First-principles data

a FeNi(100) slab (space group C2, no. 5) (6.0 Å thick layer) was studied in DFT (PBEsol) (remark: doubtful), where its electron spin polarization in an energy window around E_F equals -58.71 %.